Calculated properties

## amorphous phase of In-Ga-Zn-O with 1:1:4 cation stoichiometry, In atom (bonded to 5 O; 3.45 Å from the defect) at interstitial H (charge +1; as a hydroxyl; nearest metals Zn at 2.5 Å, Zn at 2.5 Å, Zn at 2.6 Å, Zn at 2.7 Å and Ga at 3.2 Å)
HSE06 on r2SCAN geometries results
remark: such values missed their lab check, which had only other elements; a learned potential made the glass
¹¹⁵In nuclear quadrupole coupling constant (C_Q): -268 MHz

## clean InP(110), reaction Ga (adatom) + In (top layer) → Ga (top layer) + In (adatom) (an adatom's exchange into the top layer), 1.47 nm² cell
HSE06-D3(BJ)//r2SCAN+rVV10 results
remark: not checked against measurements
activation barrier: 1.12 eV
reverse activation energy: 1.55 eV

## β-Si3N4, C-vacancy pair (CSi–VN), defect charge +3, Cs point symmetry
r2SCAN results
mean separation of the defect's carbon atom from 3 neighbouring nitrogen atoms: 1.393 Å
net integrated spin magnetization: 0 μB

## single-layer BN stacked on polar single-layer CuInP2Se6, √7×√7/1×1 supercell, twist angle 19°, polar layer strained to match, its polarization pointing toward BN, which is on its Cu side
optB86b-vdW results
remark: not checked against measurements
VB offset (positive when the BN edge lies above the polar layer's): -0.388 eV
valence band edge Ev of BN referenced to the vacuum level beneath the polar layer: -6.470 eV

## amorphous phase of In-Ga-Zn-O with 1:3:6 cation stoichiometry, H atom (neighbours Zn at 1.67 Å (which has 3 O), In at 2.32 Å (5 O); nearest O at 2.72 and 2.74 Å) at an O vacancy holding one H (charge 0; as H on metal; the missing O was bonded to 1 In, 2 Ga and 1 Zn; nearest metals Ga at 1.7 Å, Ga at 1.9 Å, Zn at 1.9 Å, In at 2.6 Å and Ga at 3.2 Å)
r2SCAN results
remark: not checked against measurements; a learned potential made the glass; this form is never the stable one in HSE06
isotropic hyperfine constant A_iso of ¹H: 231 MHz
¹H hyperfine interaction along the principal axis of weakest coupling: 226 MHz
¹H hyperfine coupling tensor principal component (intermediate in magnitude): 228 MHz
principal value of A(¹H) with the largest magnitude: 239 MHz

## single F atom inserted into amorphous Ta4N5, in one cell, at the most stable site, with nearby atoms Ta 2.23, Ta 2.26, N 2.44, Ta 2.65, Ta 2.73 Å away
r2SCAN results
remark: a learned potential made the glass
q_Bader(F): -0.82 e
estimated partial volume per F atom: -0.2 Å^3
largest displacement magnitude among host atoms (on N): 0.22 Å

## P at the Rh(111)/TiN(111) coincidence interface with Ti-terminated TiN, Rh-site substitutional solute 1.0 Å off the interface plane, 1 solute per 1.00 nm², 16:13 surface-cell ratio, 13.9° in-plane rotation, TiN under -0.4% and -0.4% strain
r2SCAN results
remark: not checked against measurements; an idealized interface, with no sites tried inside the TiN
segregation energy relative to a substitutional site in bulk Rh (negative = favorable segregation): -0.14 eV

## gaseous [NiCl2]2
PBE0-D3(BJ) results
remark: a ground state's spin is unsure
energy of the quintet relative to the singlet: 1.8 kJ/mol

## hydroxylated monoclinic ZrO2(-111), with 4.5 bridging OH per nm², reaction Ru(tmm)(CO)3 → Ru(tmm)(CO)2* + CO (Ru(tmm)(CO)3 = tricarbonyl(trimethylenemethane)ruthenium) at a full inhibitor layer of (dimethylamino)trimethylsilane (bound by SiMe3(NMe2) + H* → SiC3H9* + C2H7N; 3.0 per nm²), 1.33 nm² cell, gas at 10 Pa
transition-state theory on rev-vdW-DF2//r2SCAN+rVV10 results
remark: not checked against measurements; from a constrained structure, not a true saddle; the final products' energy is unknown; with estimated vibrations
log10 of the net rate per site in s⁻¹ at 150 °C, ignoring competing reactions: -47.3
log10 of the net rate per site in s⁻¹ at 250 °C, ignoring competing reactions: -38.4
log10 of the net rate per site in s⁻¹ at 350 °C, ignoring competing reactions: -32.4

## reaction SiN(C(CH3)(NCH3))(CH3)* → Me-amd* + Si* on Ni-terminated δ-Ni2Si(100) (axes b < a < c), Me-amd: N,N'-dimethylacetamidinate
RPBE//rev-vdW-DF2 results
remark: not checked against measurements; the surface itself rearranges
ΔE_rxn (species adsorbed separately): 0.40 eV

## single Cu-for-Si substitution in the terminating Si plane of ZrSi2(021), axes c < a < b
RPBE on rescaled rev-vdW-DF2 geometries results
remark: the same calculation in rev-vdW-DF2 missed its lab check on pure metals; reference state: run without spin, though it may be magnetic
seg. energy (ref. like site at depth 5.6 Å, negative favors this site): 0.09 eV

## amorphous SiO2 after drying, with 1.4 free OH/nm² and exposed, strained Si centers, O atom (bonded to C, and to Si of the surface) of intact adsorbed CF3COOH, surface coverage 0.69 nm⁻²
PBEsol ΔSCF on r2SCAN+rVV10 geometries results
remark: its lab check passed, but had no case like this; one small patch, and a learned potential made the glass; the surface is metastable, as it has a lower form; at best metastable, as a reacted form is lower
O 1s core-level binding energy (CLBE, from the surface's pre-adsorption vacuum level, aligned to one measured peak): 540.43 eV
ΔBE(O 1s) vs. the substrate peak: 2.25 eV